Within HSE06, a neutral V_O center (next to 2 Pd) in O3 Pd1 Ra2 (Immm, No. 71) (30-atom supercell, elemental reference states) (remark: doubtful: it includes the strain energy of another functional's geometry) is found to have a defect formation energy of 3.26 eV.
Within PBEsol, a neutral Cu_Pt center (site 1 of 4) in Cu3 Pt2 (Pm, No. 6) (30-atom supercell, Cu-rich conditions) is found to have a defect formation energy of -0.15 eV.
Within r2SCAN+SOC, a neutral Ge vacancy (site 2 of 2) in Y2Ge (P31m) (27-atom cell, Y-rich) (remark: doubtful: it includes the strain energy of another functional's geometry) is found to have a defect formation energy of 1.04 eV.
A neutral Se vacancy (5-fold site) in SrLaAgSe3 (Cmcm) (36-atom cell, from the pure elements) was studied in rVV10 (remark: doubtful: it includes the strain energy of another functional's geometry), where its defect formation energy equals 2.93 eV.
A neutral Asᵢ center in As2 Be1 (P2₁/c, No. 14) (48-atom supercell, As-rich conditions) was studied in PBEsol, where its defect formation energy equals 2.47 eV.
A neutral V_S center (site 2 of 2) in Cd3 S4 Se2 Zn3 (P-4m2, No. 115) (24-atom supercell, elemental reference states) was studied in rev-vdW-DF2 (remark: doubtful: it includes the strain energy of another functional's geometry), where its defect formation energy equals 2.66 eV.
Within PET-OMat-S (machine-learned potential), a neutral V_Sc center (site 4 of 6) in Al1 In1 N8 Sc6 (Cm, No. 8) (32-atom supercell, elemental reference states) is found to have a defect formation energy of 8.73 eV.
A neutral Ga_Al center (site 2 of 2) in Al2 As3 Ga4 P3 (Pm, No. 6) (24-atom supercell, elemental reference states) was studied in PET-OMAD-S (machine-learned potential), where its defect formation energy equals 0.30 eV.
Within PBEsol, a neutral H interstitial in MgFeCr3AlO8 (R3m) (28-atom cell, from the pure elements) (remark: not the ground state) is found to have a defect formation energy of 1.24 eV.
Within rVV10, a neutral V_S center (site 2 of 3) in Mo3 S3 Se2 Te1 (P1, No. 1) (36-atom supercell, elemental reference states) (remark: doubtful: it relaxed to a cell whose proportions differ from the given one's by over 8%) is found to have a defect formation energy of 3.01 eV.
A neutral V_Cd center (site 1 of 2) in Cd2 Hg1 Te6 Zn3 (Pm, No. 6) (24-atom supercell, elemental reference states) was studied in PBEsol, where its defect formation energy equals 2.18 eV.
Within HSE06, a neutral V_Mg center in F5 Mg1 Mo1 (C2/c, No. 15) (28-atom supercell, elemental reference states) (remark: not the ground state; doubtful: it includes the strain energy of another functional's geometry) is found to have a defect formation energy of 6.25 eV.